1. ScZr2CN2 in P3m1: DFT (PBEsol) mean density of states in a window of roughly ±0.4 eV centred on E_F 0.198 states/eV per atom
2. Pt2SSe3 in Pm, chromium incorporated on the platinum sublattice (next to 2 S and 4 Se), on 1 of 8 sublattice sites: rev-vdW-DF2 mean density of states in a window of roughly ±0.4 eV centred on E_F 0.217 states/eV per atom, electron spin polarization in an energy window around E_F 9.13 %, net spin magnetic moment per cell 2.828 μ_B, largest local magnetic moment (spin contribution) 2.730 μ_B
3. NbSnS4 in P3m1, neutral tin self-interstitial, 24-site supercell: r2SCAN+rVV10 mean density of states in a window of roughly ±0.4 eV centred on E_F 0.292 states/eV per atom
4. Hf3As2S3 in P-62m, neutral S vacancy, 24-atom cell: DFT (PBE) (remark: doubtful: the average over energy may be far from the value at the Fermi level itself, and can even change the other way) mean density of states in a window of roughly ±0.4 eV centred on E_F 0.227 states/eV per atom
5. Si2CGe in R3m: DFT (PBEsol) mean density of states in a window of roughly ±0.4 eV centred on E_F 0.121 states/eV per atom
6. rock-salt HfN, oxygen incorporated on the nitrogen sublattice, on 1 of 27 sublattice sites: DFT-LDA mean density of states in a window of roughly ±0.4 eV centred on E_F 0.284 states/eV per atom
7. Ge7C in Cm: GFN1-xTB (tight binding) mean density of states in a window of roughly ±0.4 eV centred on E_F 0.101 states/eV per atom
8. Pd5InAs in P4/mmm: DFT (PBE) mean density of states in a window of roughly ±0.4 eV centred on E_F 0.213 states/eV per atom
9. WReO6 in P4/mmm, V substituting for Re, 1 in 4: DFT (PBEsol) (remark: doubtful) mean density of states in a window of roughly ±0.4 eV centred on E_F 0.136 states/eV per atom
10. TiMoS2Se2 in P3m1, arsenic incorporated on the sulfur sublattice (next to 3 Mo), on 1 of 8 sublattice sites: DFT-LDA mean density of states in a window of roughly ±0.4 eV centred on E_F 0.443 states/eV per atom
11. NiSi2 in Fm-3m: DFT-LDA (remark: doubtful) mean density of states in a window of roughly ±0.4 eV centred on E_F 0.327 states/eV per atom
12. TiPtPd2Si4 in Pm, neutral silicon on the palladium site (11-fold site), 32-site supercell: DFT-LDA mean density of states in a window of roughly ±0.4 eV centred on E_F 0.362 states/eV per atom